Calculations on Ta at the Rh(111)/TiN(111) coincidence interface with Ti-terminated TiN (solute coverage 1 atom per 1.00 nm², 16:13 coincidence cell, 13.9° rotation, TiN strained -0.4% and -0.4%) with r2SCAN meta-GGA (remark: not checked against measurements; an idealized interface, with no sites tried inside the TiN; the conductor would break within itself first) yield an E_seg^FS, solute from a bulk substitutional site in Rh to the TiN fracture surface (negative = binding) of 4.34 eV. With r2SCAN+rVV10, we obtain for Ta impurity at the coincidence-matched Rh(111)/bilayer-graphene heterointerface (solute coverage of one atom per 0.81 nm², surface unit cells matched 13:16, relative rotation 13.9°, -1.6% and -1.6% strain on graphene) (remark: not checked against measurements; an idealized interface, with no sites tried inside the graphene; the host has moments that may be an artifact) a surface segregation energy E_seg^surf relative to substitution in bulk Rh, solute on the Rh fracture surface (negative if bound) of -0.43 eV.